{"formula": "the Rh vacancy on fcc Rh(311)", "case": "ideal cut", "xc": "PBEsol", "remark": "the same calculation in r2SCAN missed its lab check on pure metals' adatoms", "migration barrier (along [0-11]) [eV]": 1.35, "activation energy of diffusion, formation plus migration (along [0-11]) [eV]": 1.87, "migration barrier (across [0-11]) [eV]": 1.73, "activation energy of diffusion, formation plus migration (across [0-11]) [eV]": 2.25}
{"formula": "titanium diboride", "sg": "No. 191", "case": "diffusion of interstitial Ag", "xc": "RPBE on r²SCAN geometries", "remark": "not checked against measurements", "migration barrier (within the (001) plane) [eV]": 1.93, "migration barrier (in all three dimensions) [eV]": 2.55, "energy of the true interstitial above the lowest form, where it takes a host atom's site [eV]": 1.47, "migration barrier as a true interstitial, never resting on a host atom's site [eV]": 0.46}
{"formula": "Si atom adsorbed on the Si-terminated C40-VSi₂(101̄1) surface", "case": "most stable of the surface-atom displacements tried in the original surface cell", "xc": "PBEsol", "remark": "the same calculation in r2SCAN missed its lab check on pure metals' adatoms; uses lower magnetic states in which it wasn't relaxed; this form of the face wouldn't be stable in equilibrium", "migration barrier (along [010]) [eV]": 0.68}
{"formula": "Ti2N", "sg": "P42/mnm", "case": "Ru migration by the vacancy mechanism, on Ti's site, paired with a vacancy of Ti", "xc": "PBEsol on r²SCAN geometries", "remark": "not checked against measurements; activation energies built on it missed their lab check", "migration barrier (in all three dimensions) [eV]": 2.92, "top of the highest hop in which the guest moves (above the lowest guest-vacancy pair) [eV]": 2.92}
{"formula": "diamond-cubic Ge", "sg": "Fd-3m", "case": "Au migration by the interstitial mechanism, path: the lowest for long-range travel, charge +1", "xc": "PBEsol", "remark": "an unconfirmed saddle", "migration barrier [eV]": 0.15}
{"formula": "B1 magnesia", "case": "diffusion of interstitial Al, path: the lowest for long-range travel, charge +3", "xc": "r²SCAN", "remark": "not checked against measurements", "migration barrier [eV]": 1.22, "migration volume (positive if pressure raises the barrier) [Å³]": 0.2, "slope of the migration barrier with tensile biaxial strain in the (001) plane [meV/%]": -3, "slope of the migration barrier with tensile strain under uniaxial stress along [110] (minimum over orientations) [meV/%]": -12, "slope of the migration barrier with tensile strain under uniaxial stress along [110] (maximum over orientations) [meV/%]": 9}
{"formula": "rhodium monosilicide", "sg": "No. 62", "case": "Si monovacancy", "xc": "PBEsol", "remark": "the same calculation in r2SCAN missed its lab check on diffusion in compounds", "migration barrier (along a) [eV]": 1.75, "activation energy of diffusion, formation plus migration (along a, stoichiometric crystal at 300 °C) [eV]": 3.97, "migration barrier (along b) [eV]": 0.92, "activation energy of diffusion, formation plus migration (along b, stoichiometric crystal at 300 °C) [eV]": 3.14, "migration barrier (along c) [eV]": 1.75, "activation energy of diffusion, formation plus migration (along c, stoichiometric crystal at 300 °C) [eV]": 3.97}
{"formula": "ScSi", "sg": "Cmcm", "case": "Sc vacancy", "xc": "RPBE", "remark": "the same calculation in r2SCAN missed its lab check on diffusion in compounds", "migration barrier (along a) [eV]": 2.09, "activation energy of diffusion, formation plus migration (along a, stoichiometric crystal at 300 °C) [eV]": 4.03, "migration barrier (along b) [eV]": 2.64, "activation energy of diffusion, formation plus migration (along b, stoichiometric crystal at 300 °C) [eV]": 4.58, "migration barrier (along c) [eV]": 2.09, "activation energy of diffusion, formation plus migration (along c, stoichiometric crystal at 300 °C) [eV]": 4.03}
{"formula": "tungsten monocarbide", "sg": "No. 187", "case": "vacancy-assisted Si migration, substitutional on the C site, paired with V_C", "xc": "optB86b-vdW on r²SCAN geometries", "remark": "not checked against measurements; activation energies built on it missed their lab check", "migration barrier (within the (001) plane) [eV]": 3.36, "upper bound on the migration barrier (in all three dimensions) [eV]": 6.44, "top of the highest hop in which the guest moves (above the lowest guest-vacancy pair) [eV]": 2.27}
{"formula": "rock-salt TaC", "sg": "Fm-3m", "case": "H migration by the interstitial mechanism, path: the lowest for long-range travel", "xc": "r²SCAN", "remark": "not checked against measurements", "migration barrier [eV]": 0.37, "migration volume (positive if pressure raises the barrier) [Å³]": -0.9, "slope of the migration barrier with tensile biaxial strain in the (001) plane [meV/%]": 29, "slope of the migration barrier with tensile strain under uniaxial stress along [100] [meV/%]": 12}
{"formula": "CuAl2", "sg": "I4/mcm", "case": "Cu on Al's site paired with one Al vacancy", "xc": "r²SCAN", "remark": "this method missed its lab check on diffusion in compounds; a lower path may exist", "migration barrier (in the basal plane) [eV]": 0.69, "activation energy of diffusion, formation plus migration (in the basal plane, stoichiometric crystal at 300 °C) [eV]": 2.50, "migration barrier (along c) [eV]": 0.69, "activation energy of diffusion, formation plus migration (along c, stoichiometric crystal at 300 °C) [eV]": 2.50}
{"formula": "copper", "sg": "No. 225", "case": "vacancy-assisted Ru migration, substitutional on the Cu site, paired with V_Cu", "xc": "RPBE on r²SCAN geometries", "remark": "not checked against measurements", "migration barrier (in all three dimensions) [eV]": 1.17, "top of the highest hop in which the guest moves (above the lowest guest-vacancy pair) [eV]": 1.17, "solute-vacancy binding energy (positive if they attract) [eV]": 0.01}
{"formula": "diffusion of the pair of substitutional Ge and a vacancy on Si sites along the Σ5 (001) twist grain boundary in diamond-cubic Si", "case": "charge state 0", "xc": "HSE06", "remark": "not checked against measurements; a lower path may exist", "migration barrier (along [-130]) [eV]": 2.61}
{"formula": "cobalt disilicide", "sg": "No. 225", "case": "diffusion of interstitial Ta", "xc": "r²SCAN", "remark": "not checked against measurements", "migration barrier (in all three dimensions) [eV]": 3.06, "solution energy at the highest saddle (against bulk Ta) [eV]": 3.29}
{"formula": "the Al adatom on fcc Al(210)", "case": "in a larger cell of 180 sites, ideal cut", "xc": "r²SCAN", "remark": "this method missed its lab check; this ideal face wouldn't be stable in equilibrium", "migration barrier (along [001]) [eV]": 0.66, "migration barrier (across [001]) [eV]": 0.77}
{"formula": "diffusion of the Sc vacancy along the coincidence interface of Al3Sc(111) with Ta-terminated WC-type TaN(0001)", "case": "1:4 coincidence cell, rotation angle 0°, TaN strained by -1.6% and -1.6%", "xc": "PBEsol", "remark": "the same calculation in r2SCAN missed its lab check; an idealized interface", "migration barrier (along [10-1]) [eV]": 3.21, "migration barrier (along [-12-1]) [eV]": 3.21, "migration barrier in the easiest direction minus the bulk's [eV]": -0.31, "migration barrier in the easiest direction minus the bulk's, plus the segregation energy [eV]": -0.11}
{"formula": "cassiterite (stannic oxide)", "case": "diffusion of interstitial Cu, path: the lowest for long-range travel along one line, charge +1", "xc": "PBEsol", "remark": "not checked against measurements", "migration barrier [eV]": 0.11, "migration volume (positive if pressure raises the barrier) [Å³]": -1.9, "slope of the migration barrier with tensile biaxial strain in the (001) plane [meV/%]": 32, "slope of the migration barrier with tensile strain under uniaxial stress along [100] [meV/%]": 6}
{"formula": "zinc-blende SiGe", "sg": "F-43m", "case": "Pd migration by the interstitial mechanism, an ordered alloy, path: the lowest for long-range travel, charge 0", "xc": "HSE06", "remark": "not checked against measurements", "migration barrier [eV]": 0.30, "migration volume (positive if pressure raises the barrier) [Å³]": -0.5, "slope of the migration barrier with tensile biaxial strain in the (001) plane (minimum over orientations) [meV/%]": 3, "slope of the migration barrier with tensile biaxial strain in the (001) plane (maximum over orientations) [meV/%]": 5, "slope of the migration barrier with tensile strain under uniaxial stress along [110] (minimum over orientations) [meV/%]": -11, "slope of the migration barrier with tensile strain under uniaxial stress along [110] (maximum over orientations) [meV/%]": 16}
{"formula": "molybdenum", "sg": "No. 229", "case": "vacancy-assisted Si migration, substitutional on the Mo site, paired with V_Mo", "xc": "RPBE on r²SCAN geometries", "remark": "not checked against measurements", "migration barrier (in all three dimensions) [eV]": 1.19, "top of the highest hop in which the guest moves (above the lowest guest-vacancy pair) [eV]": 0.44, "solute-vacancy binding energy (positive if they attract) [eV]": 0.12}
{"formula": "RuTi", "sg": "Pm-3m", "case": "Ti migration by the vacancy mechanism, self-diffusion", "xc": "r²SCAN", "remark": "not checked against measurements; activation energies built on it missed their lab check", "migration barrier (in all three dimensions) [eV]": 2.63}
{"formula": "ZB indium(III) phosphide", "case": "V_In-mediated Al_In diffusion, path: the lowest for long-range travel, charge -3", "xc": "HSE06", "migration barrier [eV]": 2.21}
{"formula": "diffusion of the N vacancy along the (11-22) twin boundary in WC-type TaN", "xc": "PBEsol", "remark": "not checked against measurements", "migration barrier (along [1-100]) [eV]": 2.39, "migration barrier (along [11-2-3]) [eV]": 2.25, "migration barrier in the easiest direction minus the bulk's [eV]": -1.64, "migration barrier in the easiest direction minus the bulk's, plus the segregation energy [eV]": -3.10}
{"formula": "Ta2Si", "sg": "I4/mcm", "case": "interstitial Si", "xc": "RPBE", "remark": "the same calculation in r2SCAN missed its lab check on diffusion in compounds", "migration barrier (along c) [eV]": 0.93, "activation energy of diffusion, formation plus migration (along c, stoichiometric crystal at 300 °C) [eV]": 5.90}
{"formula": "nickel monoaluminide", "sg": "No. 221", "case": "vacancy-assisted Au migration, substitutional on the Al site, paired with V_Al", "xc": "r²SCAN", "remark": "not checked against measurements; activation energies built on it missed their lab check", "migration barrier (in all three dimensions) [eV]": 2.64, "top of the highest hop in which the guest moves (above the lowest guest-vacancy pair) [eV]": 2.64}
{"formula": "zirconium boride", "sg": "No. 191", "case": "vacancy-assisted Al migration, substitutional on the Zr site, paired with V_Zr", "xc": "PBEsol on r²SCAN geometries", "remark": "not checked against measurements; activation energies built on it missed their lab check", "migration barrier (within the (001) plane) [eV]": 5.12, "upper bound on the migration barrier (in all three dimensions) [eV]": 8.48, "top of the highest hop in which the guest moves (above the lowest guest-vacancy pair) [eV]": 1.18}
{"formula": "cubic scandium(III) oxide", "case": "diffusion of interstitial F, path: the lowest for long-range travel, charge -1", "xc": "HSE06", "remark": "not checked against measurements", "migration barrier [eV]": 2.11, "migration volume (positive if pressure raises the barrier) [Å³]": 1.2, "slope of the migration barrier with tensile biaxial strain in the (001) plane (minimum over orientations) [meV/%]": -64, "slope of the migration barrier with tensile biaxial strain in the (001) plane (maximum over orientations) [meV/%]": 70, "slope of the migration barrier with tensile strain under uniaxial stress along [110] (minimum over orientations) [meV/%]": -24, "slope of the migration barrier with tensile strain under uniaxial stress along [110] (maximum over orientations) [meV/%]": 31}
{"formula": "beta-carborundum", "case": "V_C-mediated O_C diffusion, path: the lowest for long-range travel, charge +2", "xc": "PBEsol", "remark": "not checked against measurements", "migration barrier [eV]": 4.66}
{"formula": "ruthenium monosilicide", "sg": "No. 221", "case": "Ru monovacancy", "xc": "PBEsol", "remark": "the same calculation in r2SCAN missed its lab check on diffusion in compounds", "migration barrier [eV]": 4.08, "activation energy of diffusion, formation plus migration (stoichiometric crystal at 300 °C) [eV]": 4.92}
{"formula": "anatase titania", "case": "diffusion of interstitial Li, path: the lowest for long-range travel, charge +1", "xc": "r²SCAN", "remark": "not checked against measurements", "migration barrier [eV]": 0.56, "migration volume (positive if pressure raises the barrier) [Å³]": 0.7, "slope of the migration barrier with tensile biaxial strain in the (001) plane [meV/%]": 25, "slope of the migration barrier with tensile strain under uniaxial stress along [100] (minimum over orientations) [meV/%]": -40, "slope of the migration barrier with tensile strain under uniaxial stress along [100] (maximum over orientations) [meV/%]": 60}
{"formula": "zirconium trialuminide", "sg": "No. 139", "case": "V_Al–V_Zr complex, Strukturbericht D0_23", "xc": "r²SCAN", "remark": "this method missed its lab check on diffusion in compounds; a lower path may exist", "migration barrier (in the basal plane) [eV]": 2.23, "activation energy of diffusion, formation plus migration (in the basal plane, stoichiometric crystal at 300 °C) [eV]": 5.30, "migration barrier counted from the lowest metastable state on its path (in the basal plane) [eV]": 2.16, "migration barrier (along c) [eV]": 2.96, "activation energy of diffusion, formation plus migration (along c, stoichiometric crystal at 300 °C) [eV]": 6.02, "migration barrier counted from the lowest metastable state on its path (along c) [eV]": 2.62}
{"formula": "Cu2Al3", "sg": "P-3m1", "case": "Al vacancy", "xc": "r²SCAN", "remark": "this method missed its lab check on diffusion in compounds; its lowest form is Cu vacancy plus Cu on Al's site", "migration barrier (in the basal plane) [eV]": 0.90, "activation energy of diffusion, formation plus migration (in the basal plane, stoichiometric crystal at 300 °C) [eV]": 1.29, "migration barrier counted from the lowest metastable state on its path (in the basal plane) [eV]": 0.80, "migration barrier (along c) [eV]": 0.91, "activation energy of diffusion, formation plus migration (along c, stoichiometric crystal at 300 °C) [eV]": 1.30, "migration barrier counted from the lowest metastable state on its path (along c) [eV]": 0.82}
{"formula": "pentatitanium trisilicide", "sg": "No. 193", "case": "diffusion of interstitial W", "xc": "optB86b-vdW on r²SCAN geometries", "remark": "not checked against measurements", "migration barrier (along [001]) [eV]": 0.86, "migration barrier (in all three dimensions) [eV]": 3.04, "solution energy at the highest saddle (against bulk W) [eV]": 3.59, "energy of the true interstitial above the lowest form, where it takes a host atom's site [eV]": 0.32, "migration barrier as a true interstitial, never resting on a host atom's site [eV]": 0.54}